Simulation summary

* amorphous InGaZnO$_4$ cooled from the melt at 3 K/ps, O atom (neighbours Ga at 1.81 Å (which has 4 O), Ga at 1.89 Å (4 O), In at 2.15 Å (6 O)), pristine, quenched model 5, 1 eV broadening, energies calibrated against the measured ZnO peak: r²SCAN with a full core hole (remark: such values missed their lab check; a learned potential made the glass) E$_{onset}$ (O K-edge, σ = 0.25 Mb) 532.63 eV, O K-edge XAS intensity-weighted average energy (IWAE, 528–548 eV) 538.65 eV, position of the 1st of 2 absorption peaks at the O K edge 534.4 eV, E$_{peak}$ (O K-edge XAS, 2nd of 2 peaks) 536.5 eV
* a-In–Ga–Zn–O with cation ratio In:Ga:Zn = 1:4:1, O atom (neighbours Ga at 1.85 Å (which has 5 O), Ga at 1.87 Å (4 O), In at 2.27 Å (6 O)), pristine, quenched model 3, 1 eV broadening, energies calibrated against the measured ZnO peak: r²SCAN with half a core hole (remark: such values missed their lab check; a learned potential made the glass) E$_{onset}$ (O K-edge, σ = 0.25 Mb) 532.04 eV, O K-edge XAS intensity-weighted average energy (IWAE, 528–548 eV) 538.94 eV, oxygen K-shell absorption peak energy E$_p$ (only peak) 535.9 eV
* amorphous GaZnO_x (Ga/Zn = 1/2), O atom (neighbours Zn at 1.91 Å (which has 4 O), Zn at 1.94 Å (4 O), Zn at 1.96 Å (4 O), Ga at 2.05 Å (4 O)), pristine, quenched model 7, 1 eV broadening, energies calibrated against the measured ZnO peak: r²SCAN with half a core hole (remark: such values missed their lab check; a learned potential made the glass) E$_{onset}$ (O K-edge, σ = 0.25 Mb) 532.62 eV, O K-edge XAS intensity-weighted average energy (IWAE, 528–548 eV) 538.99 eV, position of the 1st of 3 absorption peaks at the O K edge 535.1 eV, E$_{peak}$ (O K-edge XAS, 2nd of 3 peaks) 537.3 eV, O K-edge absorption peak energy (3rd of 3 peaks) 542.8 eV
* amorphous InZnO_x (In/Zn = 2/1), O atom (neighbours Zn at 1.97 Å (which has 4 O), Zn at 2.08 Å (4 O), In at 2.12 Å (5 O), In at 2.23 Å (6 O)), pristine, quenched model 6, 1 eV broadening, energies calibrated against the measured ZnO peak: LAK with a full core hole on r²SCAN geometries (remark: such values missed their lab check; a learned potential made the glass) E$_{onset}$ (O K-edge, σ = 0.25 Mb) 531.61 eV, O K-edge XAS intensity-weighted average energy (IWAE, 528–548 eV) 538.45 eV, position of the 1st of 3 absorption peaks at the O K edge 533.8 eV, E$_{peak}$ (O K-edge XAS, 2nd of 3 peaks) 536.3 eV, O K-edge absorption peak energy (3rd of 3 peaks) 546.2 eV
* amorphous GaZnO_x (Ga/Zn = 1/5), O atom (of a hydroxyl; neighbours Zn at 1.92 Å (which has 4 O), Zn at 2.07 Å (4 O), Zn at 2.09 Å (4 O); H at 0.997 Å; 1.0 Å from the defect) at interstitial H (charge +1; as a hydroxyl; nearest metals Zn at 2.3 Å, Zn at 2.4 Å, Zn at 2.5 Å, Zn at 2.7 Å and Zn at 3.0 Å), broadened by 1 eV, energy scale aligned to the experimental peak of ZnO: r²SCAN with half a core hole (remark: such values missed their lab check; a learned potential made the glass) E$_{onset}$ (O K-edge, σ = 0.25 Mb) 533.97 eV, O K-edge XAS intensity-weighted average energy (IWAE, 528–548 eV) 540.36 eV, oxygen K-shell absorption peak energy E$_p$ (only peak) 540.5 eV
* a-In–Ga–Zn–O with cation ratio In:Ga:Zn = 2:1:3, O atom (neighbours Zn at 2.02 Å (which has 4 O), Zn at 2.04 Å (4 O), In at 2.12 Å (5 O), Zn at 2.21 Å (5 O); 2.69 Å from the defect) at an O vacancy (charge +2; the missing O was bonded to 2 In and 1 Zn; nearest metals Zn at 2.1 Å, In at 2.2 Å, In at 2.3 Å, In at 3.3 Å and Zn at 3.5 Å), broadened by 1 eV, energy scale aligned to the experimental peak of ZnO: r²SCAN with a full core hole (remark: such values missed their lab check; a learned potential made the glass) E$_{onset}$ (O K-edge, σ = 0.25 Mb) 531.25 eV, O K-edge XAS intensity-weighted average energy (IWAE, 528–548 eV) 538.46 eV, position of the 1st of 2 absorption peaks at the O K edge 533.9 eV, E$_{peak}$ (O K-edge XAS, 2nd of 2 peaks) 539.8 eV
* amorphous InGaO_x (In/Ga = 2/1), O atom (of a hydroxyl; neighbours In at 2.13 Å (which has 6 O), In at 2.16 Å (6 O); H at 0.985 Å; 0.98 Å from the defect) at interstitial H (charge +1; as a hydroxyl; nearest metals In at 2.5 Å, In at 2.6 Å, In at 2.7 Å, In at 2.7 Å and Ga at 3.2 Å), broadened by 1 eV, energy scale aligned to the experimental peak of ZnO: r²SCAN with half a core hole (remark: such values missed their lab check; a learned potential made the glass) E$_{onset}$ (O K-edge, σ = 0.25 Mb) 533.08 eV, O K-edge XAS intensity-weighted average energy (IWAE, 528–548 eV) 539.93 eV, position of the 1st of 2 absorption peaks at the O K edge 535.0 eV, E$_{peak}$ (O K-edge XAS, 2nd of 2 peaks) 540.1 eV
* a-In–Ga–Zn–O with cation ratio In:Ga:Zn = 2:3:1, O atom (neighbours Ga at 1.85 Å (which has 5 O), Ga at 2.08 Å (5 O), In at 2.22 Å (6 O)), pristine, quenched model 6, 1 eV broadening, energies calibrated against the measured ZnO peak: r²SCAN with half a core hole (remark: such values missed their lab check; a learned potential made the glass) E$_{onset}$ (O K-edge, σ = 0.25 Mb) 531.48 eV, O K-edge XAS intensity-weighted average energy (IWAE, 528–548 eV) 538.73 eV, position of the 1st of 3 absorption peaks at the O K edge 533.2 eV, E$_{peak}$ (O K-edge XAS, 2nd of 3 peaks) 536.6 eV, O K-edge absorption peak energy (3rd of 3 peaks) 538.7 eV
* amorphous InGaO_x (In/Ga = 1/5), O atom (neighbours Ga at 1.86 Å (which has 4 O), Ga at 2.03 Å (5 O), Ga at 2.13 Å (5 O), Ga at 2.17 Å (5 O)), pristine, quenched model 1, 1 eV broadening, energies calibrated against the measured ZnO peak: LAK with a full core hole on r²SCAN geometries (remark: such values missed their lab check; a learned potential made the glass) E$_{onset}$ (O K-edge, σ = 0.25 Mb) 532.75 eV, O K-edge XAS intensity-weighted average energy (IWAE, 528–548 eV) 538.70 eV, position of the 1st of 4 absorption peaks at the O K edge 534.5 eV, E$_{peak}$ (O K-edge XAS, 2nd of 4 peaks) 538.3 eV, O K-edge absorption peak energy (3rd of 4 peaks) 540.8 eV, E$_{peak}$ (O K-edge XAS, peak 4 of 4) 545.8 eV